Simulation summary

Task: estimate the transition-state theory on ωB97M-V//r²SCAN+rVV10 result for the reaction HfCl4 → HfCl3* + Cl* at a full inhibitor layer of dichlorodimethylsilane (bound by SiMe2Cl2 + H* → SiC2H6Cl* + HCl; 3.3 per nm²) on amorphous HfO2 with 6.7 OH/nm² (1.19 nm² supercell, gas pressure 10 Pa) (remark: not checked against measurements; an unconfirmed saddle; one patch of a glass that a learned potential made; with estimated vibrations).
Answer: log10 of the rate constant of the reaction from the adsorbed state in s⁻¹ (250 °C) -4.6

Q: What does transition-state theory on rev-vdW-DF2//r²SCAN+rVV10 give for the reaction [C4H9S]* + MoO2(acac)2 → acac* + [C4H9S]MoO2(acac) (MoO2(acac)2 = bis(acetylacetonato)dioxomolybdenum) at a full inhibitor layer of butanethiol (bound by BuSH → C4H9S* + ½ H2; 6.1 per nm²), less one molecule per cell, on W(110) (clean surface) (1.48 nm² supercell, gas pressure 10 Pa) (remark: not checked against measurements; from a constrained structure, not a true saddle; its electronic state is in doubt; the reference layer relaxed to a lower form; with estimated vibrations)?
A: The log10 of the rate constant of the reaction from the adsorbed state in s⁻¹ (250 °C) is -29.3.

Q: What does transition-state theory on rev-vdW-DF2//r²SCAN+rVV10 give for the reaction [C6H5O]* + HfCl4 → Cl* + [C6H5O]HfCl3 at a full inhibitor layer of phenol (bound by phenol + OH* → C6H5O* + H2O; 4.1 per nm²), less one molecule per cell, on amorphous SiO2 with 4.1 OH/nm² (1.45 nm² supercell, gas pressure 10 Pa) (remark: not checked against measurements; an unconfirmed saddle; one patch of a glass that a learned potential made; the slab has a lower form; with estimated vibrations)?
A: The log10 of the rate constant of the reaction from the adsorbed state in s⁻¹ (250 °C) is -1.1.